1. Al1 Cu1 Ir2 in P4mm: DFT (PBEsol) compression modulus 246 GPa